crystal; space group; functional; bulk modulus B [GPa]
Cs2SiH6; No. 164; PBEsol; 17
BaPd2InGe; No. 129; PET-OMAD-S (machine-learned potential); 78
Ta4ReWMn2; No. 25; r2SCAN; 262
FeAl2Cd4; No. 12; MACE-MPA-0 (machine-learned potential); 59
NaBeP; P4/nmm; PBEsol; 53
Sr6N2BiSb; No. 225; r2SCAN; 49
Fr2VOF5; I4mm; PET-MAD-S 1.6 (machine-learned potential); 27
Ca3PBr3; No. 221; PBEsol; 40
La2Rh3NiAs4; No. 115; PET-OMat-S (machine-learned potential); 122
MnFePtNi3; No. 99; PBEsol; 189
SrRh2Al2; No. 129; PBEsol; 102
Ba4PBiO; No. 107; PBEsol; 37
CuZrP2; No. 129; PBEsol; 151
Ba4GaGe7; No. 187; MACE-MPA-0 (machine-learned potential); 40
V15W; No. 65; PET-MAD-S 1.6 (machine-learned potential); 131
Ti2CuNiAl10; No. 6; EAM (force field); 76